Calculated properties

Within r2SCAN+rVV10//rev-vdW-DF2, MoO2Br2 adsorbed on the Si-terminated Mo5Si3(110) surface (remark: the same calculation in rev-vdW-DF2 missed its lab check on binding energies) is found to have a harmonic Gibbs free energy of adsorption at 10 Pa and 200 °C of -1.81 eV, a harmonic Gibbs free energy of adsorption at 10 Pa and 300 °C of -1.50 eV and a harmonic Gibbs free energy of adsorption at 10 Pa and 400 °C of -1.20 eV.
Within PW6B95-D3(BJ)//ωB97X-D3(BJ), the vapor-phase conversion of RhCl3 and GeH4 into RhHCl2 and GeH3Cl by exchange of ligands (remark: not checked against measurements; a ground state's spin is unsure; a lower saddle may exist) is found to have a 298 K enthalpy of the transition structure for elementary step 2 of 2 on the singlet PES relative to infinitely separated reactants of -83.6 kJ/mol.
Within HSE06 on r2SCAN+rVV10 geometries, polar orthorhombic (Pca21) HfO2 with Gd on 12.5% of the cation sites and compensating vacancies on 3.12% of the O sites ((111) film at 0% biaxial strain, one quasi-random Hf28Gd4O62 cell) (remark: not checked against measurements; 4f levels left out) is found to have a calculated VBM–CBM gap (counting any defect levels) of 5.38 eV.
Within r²SCAN, Sb on the Ga site in zinc-blende gallium(III) antimonide (space group F-43m) (total spin moment of 1 μB in the +1 charge state and 0 μB in the 0 charge state) (remark: one charge would lose its carrier to a band; this method missed its lab check) is found to have a trap level Et − Ev (+1/0) of 0.45 eV and a trap depth Ec − Et (+1/0) of -0.02 eV.
Within one-shot HSE06 on r2SCAN+rVV10 orbitals and geometries, a free-standing (010) slab of monoclinic (P21/c) ZrO2 with 5 cation layers (pristine surface) (remark: not checked against measurements; the k-mesh can miss a band edge) is found to have a VBM depth below the mean vacuum level of the two faces of 8.77 eV and an electron affinity averaged over both surfaces of 4.03 eV.
Fe migration by the vacancy mechanism in TiSi (space group Pnma) (on Ti's site, paired with a vacancy of Ti, axes b < c < a) was studied in r²SCAN (remark: not checked against measurements; activation energies built on it missed their lab check), where its diffusion barrier along [010] equals 3.15 eV, its upper bound on the migration barrier for three-dimensional diffusion equals 3.65 eV and its highest saddle-point energy for solute jumps, relative to the most stable solute–vacancy pair equals 2.44 eV.
Within harmonic transition-state theory on r2SCAN+rVV10//rev-vdW-DF2, the reaction WH2Cp2* + H* → WH2(Cp)* + CpH* on W(110) (remark: the same calculation in rev-vdW-DF2 missed its lab check on barriers; the saddle is only one stage's, and another may be higher; the barrier may be far too high, as the path may not begin at the reactant's lowest pose; DFT didn't follow the whole path) is found to have a log₁₀(k_−1/s⁻¹), reverse step, per site with θ = 1 for each reacting adsorbate, T = 300 °C of 1.5.
XeF2/In0.5Ga0.5As(110), clean surface (molecularly adsorbed at 0.69 per nm²) was studied in ωB97M-V//r2SCAN+rVV10 (remark: the same calculation in r2SCAN+rVV10 missed its lab check; the alloy is an ordered stand-in; at best metastable, as a reacted form is lower in r2SCAN+rVV10), where its adsorbate binding energy Eb (more negative = stronger binding) equals -0.63 eV.
Within GGA-PBEsol, zb-GaN:Sr,Ge with Sr on 25% and Ge on 25% of cation sites (0 GPa, Ga24Sr12Ge12N48 quasirandom supercell, single configuration) (remark: not checked against measurements) is found to have an energy difference from the wurtzite phase, E − E_wurtzite of 87.0 meV per formula unit.
Within rev-vdW-DF2, an ordered monolayer of the alcohol C18H38O (R-OH → RO* + ½ H2, R = octadecyl) on bare Al(111) (3.63 molecules per nm², 1 per cell) (remark: this kind of calculation missed its lab check; such changes were mostly too negative; a thicker slab binds a little more weakly) is found to have a WF shift vs. uncoated substrate of -1.45 eV.
An O atom (neighbours In at 2.15 Å (which has 6 O), In at 2.20 Å (5 O), In at 2.25 Å (6 O), In at 2.28 Å (6 O)) in amorphous In2O3 (defect-free, quenched sample 6, 1 eV broadening, energy scale calibrated to ZnO's measured peak) was studied in r2SCAN with a full core hole (remark: not checked against measurements; a learned potential made the glass), where its O K-edge XAS peak cross-section (1st of 4 peaks) equals 1.17 Mb, its oxygen K-edge photoabsorption cross section at peak 2 of 4 equals 0.60 Mb, its peak absorption cross section σ_peak at the oxygen K edge (3rd peak out of 4) equals 0.65 Mb and its O K-edge XAS peak cross-section (peak 4 of 4) equals 0.47 Mb.
The reaction O-H* + GaCl3 → O-GaCl2* + HCl (first ligand exchange) on a-InGaZnO4 surface with an areal OH density of 6.9 × 10¹⁴ cm⁻² (periodic cell with a 1.16 nm² cross section) was studied in HSE06-D3(BJ)//r2SCAN+rVV10 (remark: one patch of a glass that a learned potential made), where its calculated thin-slab Eg including surface states prior to reaction equals 3.01 eV, its highest occupied orbital energy E_HOMO of the unreacted slab (vacuum level at zero) equals -6.69 eV, its E_LUMO of the slab vs. vacuum (before the step) equals -3.68 eV, its calculated band gap of the thin slab after the reaction step (surface states included, any gas-phase product removed) equals 2.96 eV, its slab HOMO energy vs. vacuum after reaction (any gas-phase product removed) equals -7.60 eV and its energy of the slab's lowest unoccupied state relative to the vacuum level after reaction and removal of any gas-phase product equals -4.64 eV.
Within DD-PBE0 on HSE06 geometries, Nb on Hf's site next to a vacancy of O in monoclinic HfO2 (space group P21/c) (charge 0, spin 1/2, on the O site with 4 Hf at a mean 2.20 Å, about C1 symmetry, nucleus: Hf with 7 O at 2.04 to 2.24 Å, 3.56 Å from the atom with the most spin) (remark: hardly checked against measurements for such a metal; the isotropic part lacks core polarization) is found to have a ¹⁷⁷Hf isotropic hyperfine parameter a_iso of 9.29 MHz and a ¹⁷⁷Hf anisotropic hyperfine parameter b (A∥ = a + 2b) of 0.38 MHz.
Within r²SCAN, ZnO (P63mc) with Ce on 2.08% of the Zn sites (8.8×10²⁰ cm⁻³) (periodic array of neutral dopants, at the undoped r2SCAN lattice, site symmetry m) (remark: not checked against measurements; another form is close in energy, and other methods may prefer it; the relaxation didn't fully converge) is found to have a direction-averaged linear strain of the lattice at zero stress of 0.478 %, an eigenstrain along the c axis of 0.395 %, a strain normal to the c axis if the cell were allowed to relax of 0.519 %, a doping-induced linear strain coefficient β (ε = βN) of 5.42 Å^3 and a calculated strain-only band gap change ΔEg on doping of -0.020 eV.
H interstitial in amorphous Sn-Zn-O (Sn:Zn = 1:1) (q = -1, d(H–Zn) = 1.68 Å, d(H–Sn) = 1.81 Å, d_min(H···O) = 2.57 Å) was studied in r²SCAN (remark: a learned potential made the glass; this method's wavenumbers just missed their lab check), where its highest-frequency H vibrational mode (harmonic) equals 1780 1/cm and its q_Bader(H) equals -0.44 e.
Within r2SCAN+rVV10, HCOOH on an otherwise clean Cu(100) surface (molecularly adsorbed at 0.99 per nm²) is found to have a q_ads (Bader, net) of -0.06 e and a change in surface work function due to the adsorbate of -0.61 eV.
NO/Rh(100) (simulation cell of 1.16 nm² in the surface plane) was studied in RPBE//rev-vdW-DF2, where its mean adsorption energy per adsorbate at 0.9 per nm² (negative values mean binding) equals -2.16 eV, its mean adsorption energy per adsorbate at 3.4 per nm² (negative values mean binding) equals -2.15 eV, its mean adsorption energy per adsorbate at 5.2 per nm² (negative values mean binding) equals -2.10 eV, its mean adsorption energy per adsorbate at 6.9 per nm² (negative values mean binding) equals -2.08 eV, its mean adsorption energy per adsorbate at 8.6 per nm² (negative values mean binding) equals -2.01 eV and its mean adsorption energy per adsorbate at 10.3 per nm² (negative values mean binding) equals -1.90 eV.
the solution-phase equilibrium CH2N5⁻ + [Bi(CH3N5)(OH)(H2O)5]²⁺ ⇌ [Bi(CH3N5)2(OH)2(H2O)]⁺ + 3 H2O (solvent: water) (ligand, in any protonation state: 5-aminotetrazolate) was studied in r2SCAN-D4/SMD//B3LYP-D4 with no outer waters (remark: the same calculation in ωB97M-V/SMD missed its lab check; the method's mean absolute error on like measurements is 10.1 log units), where its log₁₀ K_bind (25 °C) equals 9.1.
The etch step (*Si)Si(OH)3 + HF(g) → *SiH + SiF(OH)3(g) (HF breaking the last Si-Si back bond; once the site has reacted with 2 H2O) on (110) surface of silicon with every outermost atom terminated by a single hydrogen atom (periodic slab with a lateral area of 1.25 nm²) was studied in HSE06-D3(BJ)//r2SCAN+rVV10 with a ωB97M-V cluster correction (remark: r2SCAN+rVV10 missed its lab check on barriers), where its E(TS) − E(adsorbed reactants) equals 1.76 eV and its TS energy relative to isolated reactants equals 1.30 eV.
Within rev-vdW-DF2 on r2SCAN+rVV10 geometries, a single Sr atom on free-standing graphene with a divacancy co-doped by N and O alternating over its 4 rim sites (remark: not checked against measurements; leaving the opening costs more) is found to have a cross-layer diffusion barrier starting at the landing site of 1.80 eV.
Within r2SCAN on HSE06 geometries, Ni on the Si site in zinc-blende Si0.5Ge0.5 (space group F-43m) (ordered alloy phase, defect charge -2, spin quantum number 1, local symmetry close to C_3v) is found to have a total net spin on germanium atoms of 0.55 electrons, a total net spin on nickel atoms of 1.05 electrons and a total net spin on silicon atoms of 0.39 electrons.
Within HSE, Ir on the Al site in α-aluminum trifluoride (space group R-3c) (remark: this charge state isn't settled) is found to have a minimum Ir–F interatomic distance in charge state -1 of 2.01 Å, a Δr(Ir) from the lattice site, q = -1 of 0.00 Å, a minimum Ir–F interatomic distance in charge state -2 of 1.99 Å, a Δr(Ir) from the lattice site, q = -2 of 0.33 Å, a minimum Ir–F interatomic distance in charge state -4 of 1.99 Å and a Δr(Ir) from the lattice site, q = -4 of 0.40 Å.
As on the Al site in sapphire (aluminium oxide) (total spin moment of 0 μB in the -2 charge state and 1 μB in the -3 charge state) was studied in DD-r2SCAN (remark: one charge is never the lowest (negative U); the carrier changes its orbital on the way; such barriers missed their lab check, and real ones can be far lower), where its Marcus barrier height for electron trapping at the defect with charge -2 equals 0.06 eV.
An In atom (bonded to 5 O; 2.87 Å from the defect) at interstitial H (charge -1; as a hydroxyl; nearest metals In at 2.4 Å, Zn at 2.5 Å, In at 2.7 Å, In at 2.9 Å and In at 2.9 Å) in a-In-Zn-O (cation ratio In:Zn = 5:1) was studied in HSE06 on r2SCAN geometries (remark: such values missed their lab check, which had only other elements; a learned potential made the glass; it may ionize in a larger cell; metals trap two of the electrons, and in HSE06 such forms are almost never as stable as charge +1), where its ¹¹⁵In quadrupole coupling C_Q (eQV_zz/h) equals 133 MHz.